ZnSnO3 with an amorphous structure, reaction Sn-O + NH3 → Sn-NH2 + H-O of one molecule with one Sn-O bond, for a representative 2.04 Å bond between the Sn under attack (bound to 6 O) and the leaving-group O (bound to 2 Sn and 1 Zn, at 127° and 128° to the bond) by r2SCAN on r2SCAN+rVV10 geometries (remark: not checked against measurements; a learned potential made the glass; other bonds change too; the search is unsure in glasses with a metal; includes a lasting rearrangement of the glass) → initial-state energy (molecule next to the bond) referenced to the free gas and the bare glass 1.50 eV
GeO2 with an amorphous structure, reaction Ge-O + NH3 → Ge-NH2 + H-O of one molecule with one Ge-O bond, representative 1.76 Å Ge–O bond, attacked Ge with Ge–O distances 1.76, 1.76, 1.76, 1.77 Å, leaving O bonded to 2 Ge at 126° to the bond by r2SCAN+rVV10 (remark: not checked against measurements; a learned potential made the glass; other bonds change too; includes a lasting rearrangement of the glass) → initial-state energy (molecule next to the bond) referenced to the free gas and the bare glass -1.14 eV
a-SiCN:H with 21 at.% H (modeled as Si46N32C26H28), reaction Si-N + H2 → Si-H + H-N of one molecule with one Si-N bond, one site chosen for a low TS energy: bond length 1.87 Å, Si under attack bound to 3 N and 1 C, departing N bound to 3 Si at 108° and 133° from the bond by PBE0-D3(BJ) on r2SCAN+rVV10 geometries (remark: not checked against measurements; the glass is a bond-switching model; this glass's gap and easiest reactions may be those of defects) → initial-state energy (molecule next to the bond) referenced to the free gas and the bare glass 0.80 eV
silicon-rich hydrogenated amorphous silicon nitride (SiN:H) with 13% H (modelled as Si52N56H16), reaction Si-Si + H2 → Si-H + H-Si of one molecule with one Si-Si bond, at one 2.43 Å bond picked as typical, with the attacked Si bonded to 1 H, 2 N and 1 Si, and the leaving Si to 3 N and 1 Si at angles of 91°, 98° and 145° to the bond by r2SCAN+rVV10 (remark: not checked against measurements; the glass is a bond-switching model) → initial-state energy (molecule next to the bond) referenced to the free gas and the bare glass -0.07 eV
TiSi2O6 with an amorphous structure, reaction Si-O + H2O → Si-OH + H-O of one molecule with one Si-O bond, at one 1.66 Å bond of the attacked SiO4 unit, selected for low transition-state energy, the leaving O bridging 1 Si and 1 Ti at an angle of 142° by r2SCAN on r2SCAN+rVV10 geometries (remark: not checked against measurements; a learned potential made the glass; other bonds change too; the search is unsure in glasses with a metal; counted from a lower form of the glass) → initial-state energy (molecule next to the bond) referenced to the free gas and the bare glass -0.25 eV
amorphous Zr2Al2O7, reaction Zr-O + H2 → Zr-H + H-O of one molecule with one Zr-O bond, at one 2.12 Å bond picked for a low transition state, with the attacked Zr bonded to 6 O, and the leaving O to 2 Al and 1 Zr at angles of 108° and 130° to the bond by r2SCAN+rVV10 (remark: not checked against measurements; a learned potential made the glass; the search is unsure in glasses with a metal) → initial-state energy (molecule next to the bond) referenced to the free gas and the bare glass 0.36 eV
borophosphosilicate glass with three B and two P to 14 Si (modelled as Si28B6P4O75), reaction Si-O + H2S → Si-SH + H-O of one molecule with one Si-O bond, at one 1.66 Å bond picked for a low transition state, with the attacked Si bonded to 4 O, and the leaving O to 1 P and 1 Si at an angle of 123° to the bond by rev-vdW-DF2 on r2SCAN+rVV10 geometries (remark: not checked against measurements; the glass is a bond-switching model; other bonds change too; includes a lasting rearrangement of the glass) → initial-state energy (molecule next to the bond) referenced to the free gas and the bare glass -0.20 eV
amorphous As2Se3, reaction Se-Se + H2 → Se-H + H-Se of one molecule with one Se-Se bond, at one 2.37 Å bond picked for a low product, with the attacked Se bonded to 1 Se and 1 As, and the leaving Se to 1 Se and 1 As at an angle of 97° to the bond by PBE0-D3(BJ) on r2SCAN+rVV10 geometries (remark: not checked against measurements; a learned potential made the glass) → initial-state energy (molecule next to the bond) referenced to the free gas and the bare glass 0.10 eV
SiOCN glass (H atomic fraction 11%, model stoichiometry Si40O40N18C10H14), reaction Si-O + H2S → Si-SH + H-O of one molecule with one Si-O bond, at a typical Si–O–Si linkage of 120°, breaking bond 1.62 Å, target Si bonded to 3 O and 1 N, leaving O to 2 Si by PBE0-D3(BJ) on r2SCAN+rVV10 geometries (remark: not checked against measurements; the glass is a bond-switching model) → initial-state energy (molecule next to the bond) referenced to the free gas and the bare glass -0.47 eV
ZrO2 with an amorphous structure, reaction Zr-O + H2S → Zr-SH + H-O of one molecule with one Zr-O bond, for one 2.23 Å bond chosen for a low-energy transition state, attacked Zr bonded to 6 O, leaving O bonded to 4 Zr at 96°, 100° and 121° to that bond by r2SCAN on r2SCAN+rVV10 geometries (remark: not checked against measurements; a learned potential made the glass; other bonds change too; the search is unsure in glasses with a metal) → initial-state energy (molecule next to the bond) referenced to the free gas and the bare glass 1.31 eV
P-doped silica glass (PSG, atomic P/Si = 1/8, Si32P4O74 supercell), reaction Si-O + CH3OH → Si-OCH3 + H-O of one molecule with one Si-O bond, one bond selected for low TS and product energies, r = 1.63 Å, CN(attacked Si) = 4 O, CN(leaving O) = 2 Si, angle at the leaving atom 126° by r2SCAN+rVV10 (remark: not checked against measurements; the glass is a bond-switching model) → initial-state energy (molecule next to the bond) referenced to the free gas and the bare glass -0.50 eV
Al3O3N with an amorphous structure, reaction Al-N + H2 → Al-H + H-N of one molecule with one Al-N bond, at a 1.85 Å scissile bond chosen as representative, where the attacked aluminum has 2 O and 2 N ligands and the leaving nitrogen binds 4 Al, its other bonds at 85°, 107° and 125° to this one by r2SCAN+rVV10 (remark: not checked against measurements; a learned potential made the glass; the search is unsure in glasses with a metal) → initial-state energy (molecule next to the bond) referenced to the free gas and the bare glass 1.50 eV
borosilicate glass with an atomic ratio B:Si = 4:15 (modeled as Si30B8O72), reaction Si-O + HCl → Si-Cl + H-O of one molecule with one Si-O bond, for cleavage of one 1.63 Å bond chosen for its low final-state energy, with attack on Si bound to 4 O and the leaving-group O joining 1 B and 1 Si at 137° by r2SCAN on r2SCAN+rVV10 geometries (remark: not checked against measurements; the glass is a bond-switching model) → initial-state energy (molecule next to the bond) referenced to the free gas and the bare glass 0.92 eV
amorphous TiO2, reaction Ti-O + H2S → Ti-SH + H-O of one molecule with one Ti-O bond, at one 2.17 Å bond picked as typical, with the attacked Ti bonded to 6 O, and the leaving O to 3 Ti at angles of 102° and 112° to the bond by PBE0-D3(BJ) on r2SCAN+rVV10 geometries (remark: not checked against measurements; a learned potential made the glass; other bonds change too; the search is unsure in glasses with a metal; includes a lasting rearrangement of the glass) → initial-state energy (molecule next to the bond) referenced to the free gas and the bare glass 3.08 eV
GeSe2 with an amorphous structure, reaction Ge-Se + H2S → Ge-SH + H-Se of one molecule with one Ge-Se bond, representative scissile bond of 2.36 Å, attacked Ge center 4-fold coordinated by Se, departing Se 2-fold by Ge with a bond angle of 102° by rev-vdW-DF2 on r2SCAN+rVV10 geometries (remark: not checked against measurements; a learned potential made the glass) → initial-state energy (molecule next to the bond) referenced to the free gas and the bare glass 0.35 eV
SiBCN glass (H atomic fraction 8%, model stoichiometry Si28B24N54C8H10), reaction Si-C + CH3OH → Si-OCH3 + H-C of one molecule with one Si-C bond, single typical site: bond length 1.81 Å, Si under attack with 2 N and 2 C neighbors, departing C with 2 B and 2 Si neighbors and angles to the bond of 81°, 104° and 132° by PBE0-D3(BJ) on r2SCAN+rVV10 geometries (remark: not checked against measurements; the glass is a bond-switching model; this glass's gap and easiest reactions may be those of defects) → initial-state energy (molecule next to the bond) referenced to the free gas and the bare glass -0.81 eV
amorphous Si4O5N2, reaction Si-N + H2 → Si-H + H-N of one molecule with one Si-N bond, at one 1.84 Å bond picked for a low transition state and for a low product, with the attacked Si bonded to 3 O and 1 N, and the leaving N to 3 Si at angles of 110° and 142° to the bond by r2SCAN on r2SCAN+rVV10 geometries (remark: not checked against measurements; a learned potential made the glass) → initial-state energy (molecule next to the bond) referenced to the free gas and the bare glass 0.42 eV
hydrogenated amorphous silicon, with 10% H (modelled as H12Si108), reaction Si-Si + HCl → Si-Cl + H-Si of one molecule with one Si-Si bond, at one 2.33 Å bond picked for a low transition state, with the attacked Si bonded to 4 Si, and the leaving Si to 4 Si at angles of 89°, 111° and 134° to the bond by r2SCAN+rVV10 (remark: not checked against measurements; a learned potential made the glass; some cells of the glass have a lower form) → initial-state energy (molecule next to the bond) referenced to the free gas and the bare glass -0.40 eV